{"formula": "m-Hf0.5Zr0.5O2 (111) slab in vacuum (P21/c, 3 cation layers)", "case": "49 Å² in-plane cell with alternate Hf and Zr layers, 4 O replaced by 4 × 2 F at each of the two surfaces", "xc": "r2SCAN+rVV10", "remark": "not checked against measurements", "mean cation q_Bader (cation layer 1 from the surface, two-face average) [e]": 2.75, "mean cation q_Bader (cation layer 2 from the surface, two-face average) [e]": 2.66}
{"formula": "m-HfO2 (111) slab in vacuum (P21/c, 3 cation layers)", "case": "clean slab with optimized in-plane lattice vectors, areas as cleaved", "xc": "r2SCAN+rVV10", "remark": "not checked against measurements", "mean cation q_Bader (cation layer 1 from the surface, two-face average) [e]": 2.62, "mean cation q_Bader (cation layer 2 from the surface, two-face average) [e]": 2.65}
{"formula": "m-ZrO2 (-111) slab in vacuum (P21/c, 3 cation layers)", "case": "H2O adsorbed on both faces, 4 per 44 Å² on each", "xc": "r2SCAN+rVV10", "remark": "not checked against measurements; some molecules are loosely bound and turn easily; sensitive to the arrangement of H", "average cation Bader charge in cation layer 1 (counted from the surface with the higher vacuum level) [e]": 2.67, "average cation Bader charge in cation layer 2 (counted from the surface with the higher vacuum level) [e]": 2.67, "average cation Bader charge in cation layer 3 (counted from the surface with the higher vacuum level) [e]": 2.68}
{"formula": "(10-10)-cut slab of B4 (wurtzite, P63mc) ZnO with 6 cationic layers and vacuum on both sides", "case": "2×1 cell, with 1 × (O replaced by 2 F) on each face per 34 Å² cell", "xc": "r2SCAN+rVV10", "remark": "not checked against measurements", "mean cation q_Bader (cation layer 1 from the surface, two-face average) [e]": 1.31, "mean cation q_Bader (cation layer 2 from the surface, two-face average) [e]": 1.27, "mean cation q_Bader (cation layer 3 from the surface, two-face average) [e]": 1.27}
{"formula": "C2/m β-Ga2O3 as a free-standing (-201) film of 6 cation layers", "case": "indices defined for lattice constants 12.2, 3.0, 5.8 Å, nothing adsorbed", "xc": "r2SCAN+rVV10", "remark": "not checked against measurements", "mean cation q_Bader (cation layer 1 from the surface, two-face average) [e]": 1.93, "mean cation q_Bader (cation layer 2 from the surface, two-face average) [e]": 1.93, "mean cation q_Bader (cation layer 3 from the surface, two-face average) [e]": 1.95}
{"formula": "6-cation-layer unsupported (001) slab of anatase TiO2 (space group I41/amd)", "case": "biaxial strain ε = -2%, bare surfaces", "xc": "r2SCAN+rVV10", "remark": "not checked against measurements", "mean cation q_Bader (cation layer 1 from the surface, two-face average) [e]": 2.29, "mean cation q_Bader (cation layer 2 from the surface, two-face average) [e]": 2.36, "mean cation q_Bader (cation layer 3 from the surface, two-face average) [e]": 2.36}